Computed values

| crystal | symmetry | method | remark | energy of mixing from Ni3O4 and Pd3O4 in the Cmmm structure [meV/atom] |
|---|---|---|---|---|
| NiPd₂O₄ | Cmmm, #65 | r²SCAN | doubtful: the cell and its end members may not have kept one structure | -43.82 |
| Ni₂PdO₄ | Cmmm, #65 | optB86b-vdW+SOC | not the ground state; doubtful: it includes the strain energy of another functional's geometry | 65.68 |